DFT results

According to TPSS, the niobium(III) nitride (1 1 0) surface (I4_1md) (6.2 Å thick) has an ionisation energy of 2.8 eV.

According to MACE-MPA-0 (machine-learned potential), Na2TaNbO6 (R3) has an average volume per atom of 12 A^3/atom.

At the GGA-PBE level, the wurtzite mercury(II) sulfide (10-10) surface (7.4 Å thick) shows an electron affinity of 4.9 eV.

According to PBEsol+D3(BJ), aluminium nitride (remark: doubtful: it includes the strain energy of another functional's geometry) has a formation enthalpy of -1.6 eV/atom. Measurements on it find a formation enthalpy of -318 kJ/mol (hexagonal, 298 K).

According to GGA-PBE, a neutral Al vacancy (VAl) (site 2 of 3) in aluminum(III) oxide (R-3) (40-site supercell, μ_O at the O-rich limit) (remark: doubtful: it includes the strain energy of another functional's geometry) has a formation energy of 5.1 eV.

According to LDA, the CdZn2SSe2 (0 1 0) surface (Cm) (6.1 Å thick) (remark: doubtful: it includes the strain energy of another functional's geometry) has a surface energy γ of 0.6 J m-2.

At the GGA-PBEsol level, the (010) surface of CdZn2O3 (Imm2) (15.0 Å film) shows a surface energy γ of 1.0 J m-2.

According to LDA, BaSrCa4F12 (C2/m) has an average volume per atom of 14 A^3/atom.

At the GGA-PBEsol level, a free-standing 2D crystal of molybdic anhydride-II (1 monolayer) shows an electron affinity of 6.9 eV. In the lab, MoO3 (Pnma) shows an electron affinity of 6.4 eV.

At the GGA-PBEsol level, a Se substitutional on N (SeN) (site 6 of 6) in In2GaAl3N6 (P3m1) (with 16.7% selenium) (remark: doubtful) shows a total spin moment ms of the cell of 0.116 Bohr magnetons and a maximum site-projected spin moment of 0.053 Bohr magnetons.

According to GGA-PBEsol, PtAu4 (R-3m) has an a of 2.850 Å and a unit cell dimension c of 35.26 Å.

According to LDA, the Ga2AsBi (11-20) surface (R3m) (4.2 Å thick) has an electron affinity of 3.9 eV.

At the GGA-PBEsol level, a neutral Ge-on-Hf antisite in GeHfO4 (P63mc) (36-atom cell, from the pure elements) shows a formation energy of 5.8 eV.

According to PBEsol+D3(BJ), In2Ga2AlAs4P (Cm) has a hole effective mass mh* harmonically averaged over directions of 0.089 m0.

At the LDA level, the Hf2CH (10-10) surface (R-3m) (4.7 Å thick) shows a workfunction of 3.7 eV.

According to r²SCAN, a free-standing 2D crystal of 4Hb-tantalum(IV) selenide (2 ML) has a density of states within about 0.2 eV of the Fermi energy of 0.626 states/eV per atom.

At the GGA-PBE level, Ba3Sr2Al9 (R3m) shows a density ρ of 3.631 g/cc, an average distance from each atom to its closest neighbor of 3.031 Å, an a of 5.993 Å, a unit cell dimension c of 36.61 Å, an average distance from Sr to its 14 nearest neighbors of 3.702 Å and an average distance from Ba to its 14 nearest neighbors of 3.574 Å.

At the MACE-MPA-0 (machine-learned potential) level, In2Ga3AlAs3P3 (Cm) shows a longitudinal acoustic velocity (polycrystalline average) of 5.008 km s⁻¹, a S-wave velocity of the polycrystalline material of 2.708 km s⁻¹ and a Debye temperature derived from elastic moduli of 311.7 K.

At the GGA-PBEsol level, ScIn2Al3N6 (P31m) shows a formation enthalpy of -1.0 eV/atom.

According to PET-MAD-S 1.6+D3(BJ) (machine-learned potential), the gallium monophosphide (1 1 0) surface (5.8 Å thick) has a surface energy γ of 1.1 J m-2. In experiments on it, the surface energy is 0.94 J/m² ((110) face, fracture energy, fracture experiments).

At the GGA-PBEsol level, the (110) surface of NaTlGeF6 (F-43m) (8.8 Å film) shows a surface energy γ of 0.2 J m-2.

At the LDA level, the (110) surface of RuIr (P4/mmm) (7.6 Å film) (remark: doubtful: it includes the strain energy of another functional's geometry) shows a surface energy γ of 3.6 J m-2.

At the HSE03 level, a Hf substitutional on Ti (HfTi) in rutile titanium(IV) oxide (1 out of 8) shows a calculated largest spacing between adjacent energy levels near the Fermi level of 3.231 eV and a calculated occupied-unoccupied gap of 3.231 eV. When undoped TiO2 (rutile, P42/mnm) is measured, the band gap is 3.05 eV (crystalline).

At the PET-OMat-S (machine-learned potential) level, the Ta2GeTe (0 1 0) surface (Imm2) (7.2 Å thick) shows a surface energy γ of 1.5 J m-2.

According to GGA-PBE, a neutral Ti vacancy (VTi) in ordered Zr0.75Ti0.25N (Pmmm) (32-site supercell, all Δμ = 0 relative to the elemental phases) has a formation energy of 2.7 eV.

According to PET-OMat-S (machine-learned potential), the ordered Sn0.5Ge0.5 (0 0 1) surface (Pmma) (18.5 Å film with H-terminated surfaces) has a γ (relative to bulk and molecular H2) of 0.682 J m-2.

At the LDA level, ordered MoSe1.5Te0.5 (Pmm2) (remark: doubtful: it includes the strain energy of another functional's geometry) shows a formation enthalpy of -0.6 eV/atom.

At the GGA-PBE level, the (110) surface of monoclinic Nb6C5 (C2/m) (13.5 Å film) shows a workfunction of 3.2 eV.

At the GGA-PBEsol level, HfWN2 (P-6) shows a calculated electronic band gap of 0.0 eV.

At the GGA-PBE level, the CoCu2 (0 0 1) surface (I4/mmm) (16.8 Å thick) shows a magnetic moment per atom of 0.6 μB per atom.

According to PBE+D3(BJ), a free-standing 2D crystal of HfPt2SSe5 (Cm) (1 monolayer) (remark: doubtful) has an electron affinity of 4.7 eV.

At the LDA level, a sheet of MoSSe (P63mc) (2 layers) (remark: doubtful) shows a conduction-band effective mass of 0.68 m0.